Crystal	Space group	System	Method	Remark	γ_surf [J/m²]
NiAgBi2	P-3m1	(11-20) surface, 12.9 Å film	HSE06	doubtful: it includes the strain energy of another functional's geometry	0.65
Rh-Ni-Al compound Rh2NiAl	Fm-3m	(110) facet, 6.2 Å thick	LDA	doubtful: it includes the strain energy of another functional's geometry	2.50
AcOH(10-10) surface	R-3m	4.8 Å thick	r2SCAN	doubtful: it includes the strain energy of another functional's geometry	1.14
Sr-Rh-Bi compound SrRh2Bi2	P21/m	(010) facet, 7.1 Å thick	r2SCAN	-	0.72
Y-Rh-Zn compound YRh2Zn4	P42/mnm	(100) facet, 11.0 Å thick	HSE06	doubtful: it includes the strain energy of another functional's geometry	1.51
Pb2FeTaO6 (lead iron tantalum oxide)	I4/m	(100) facet, 5.6 Å thick	rMS-RPBEl	not the ground state; doubtful: it includes the strain energy of another functional's geometry	0.25
Ta-Cu compound Ta5Cu	C2/m	(110) facet, 6.4 Å thick	SevenNet-l3i5 (machine-learned potential)	-	2.20
AuInSb (gold indium antimonide)	F-43m	(110) facet, 7.1 Å thick	PBEsol	-	0.44
NiV2O6 (nickel vanadium oxide)	Amm2	(010) facet, 10.7 Å thick	mBEEF	doubtful: it includes the strain energy of another functional's geometry	0.50
Ta3WMo8	Immm	(001) surface, 4.8 Å film	PBEsol	-	3.87
Mg-Au-Sn compound Mg2AuSn	P4/mmm	(110) facet, 11.5 Å thick	HSE06	doubtful: it includes the strain energy of another functional's geometry	0.68
MgBeZnTe3 (magnesium beryllium zinc telluride)	P3m1	(11-20) facet, 10.6 Å thick	PBEsol	-	0.31
beta-KBH4(100) surface	-	7.0 Å thick	PBEsol+D3(BJ)	doubtful: it includes the strain energy of another functional's geometry	0.38
La-Co compound La3Co	Pnma	(001) facet, 13.0 Å thick	r2SCAN	-	0.88
Sc6MnAs2	P-62m	(10-10) surface, 18.7 Å film	r2SCAN	-	1.10
LaPdGeP(100) surface	P4/nmm	6.2 Å thick	r²SCAN+SOC	doubtful: it includes the strain energy of another functional's geometry	1.26
Li2HCl(11-20) surface	R-3m	5.0 Å thick	PET-OMat-S+D3(BJ) (machine-learned potential)	-	0.57
PuTe2	P4/nmm	(100) surface, 10.9 Å film	HSE06	doubtful: it includes the strain energy of another functional's geometry	0.51
AgIn2PSe2(100) surface	I-4m2	4.2 Å thick	r²SCAN+SOC	doubtful: it includes the strain energy of another functional's geometry	0.42
Co-Ni-Cu compound CoNi2Cu	P4/mmm	(110) facet, 5.2 Å thick	r2SCAN	-	2.37
La4BBrCl4	C2/m	(010) surface, 8.2 Å film	HSE06	doubtful: it includes the strain energy of another functional's geometry	0.61
Sc-Hf-Ir compound ScHfIr2	I4/mmm	(100) facet, 6.6 Å thick	BEEF-vdW	doubtful: it includes the strain energy of another functional's geometry	1.85
Ba-La-Au compound BaLaAu4	I-4m2	(100) facet, 6.3 Å thick	r2SCAN	doubtful: the cell's symmetry or starting geometry may have kept it from a lower structure	0.83
Sc-Cu-Bi compound Sc2Cu2Bi	P4/mbm	(101) facet, 10.0 Å thick	r²SCAN+SOC	doubtful: it includes the strain energy of another functional's geometry	1.25